Simulation summary

transition-state theory on HSE06-D3(BJ)//r2SCAN+rVV10 gives the etch step (*N)2(*NH)SiF + HF(g) + HF(g) → (*N)2SiF2 + *NH2 + HF(g) (HF breaking the Si-N back bond (to *NH), with a second HF as the proton's relay) on a-Si$_3$N$_4$ surface at coverages of 4.3 nm⁻² for NH$_2$ and 4.3 nm⁻² for NH (fourfold-coordinated Si, initially 1.61 Å from F and 1.70/1.78/1.82 Å from its N neighbors, 1.70 Å bond dissociates, 1.16 nm² simulation cell) (remark: r2SCAN+rVV10 missed its lab check on barriers; a higher saddle may lie on the way; a proton is already shared or passed in the adsorbed state; its edge-sharing tetrahedra may be unusually reactive; one patch of a glass that a learned potential made; one site of one small amorphous model; the path runs on past a lower adduct; the products lie above the transition state; the saddle covers only a later part of the step; the surface is metastable, as it has a lower form) a log₁₀ of the surface reaction rate constant k (s⁻¹) from the adsorbed state at 25 °C of -28.9, a log₁₀ of the surface reaction rate constant k (s⁻¹) from the adsorbed state at 250 °C of -10.8 and a log₁₀ of the surface reaction rate constant k (s⁻¹) from the adsorbed state at 600 °C of -1.1.
hybrid DFT (HSE06) gives the magnesium–carbon complex (Mg$_{B}$–C$_{N}$) in h-BN (at the measured lattice, charge +1, spin 1/2, about Cs symmetry, nucleus: N with 3 B at 1.44 to 1.45 Å, 2.45 Å from the atom with the most spin, mean of 2 alike, the lower in isotropic coupling's size of 2 such) a p contribution to the site's PAW-sphere spin magnetisation of 0.022 electrons.
LAK on r2SCAN geometries gives an O atom (bonded to 2 Ga and 1 Zn; 3.77 Å from the defect) at an O vacancy (charge +2; the missing O was bonded to 1 Ga and 3 Zn; nearest metals Zn at 2.3 Å, Zn at 2.5 Å, Zn at 2.6 Å, Ga at 2.8 Å and Zn at 3.2 Å) in amorphous InGaZnO_x (In/Ga/Zn molar ratio 1/3/6) (remark: such values missed their lab check; a learned potential made the glass; includes a lasting rearrangement of the glass) an oxygen-17 quadrupolar coupling C_Q of 4.65 MHz.
optB88-vdW//rev-vdW-DF2 predicts that the reaction CO* → C* + O* on Ru/Si-terminated CsCl-type RuSi(110) precovered with 14.4 Si per nm² (0.97 nm² cell) (remark: the same calculation in rev-vdW-DF2 missed its lab check on clean surfaces' barriers; the surface itself rearranges) has an E$_a$ of the reverse step, with the products adsorbed apart as the reference of 3.31 eV, an E$_{TS}$ relative to the gas-phase reactant of 0.42 eV and a coverage-induced shift of the transition-state energy from its clean-surface value, both relative to the gas phase of -0.64 eV.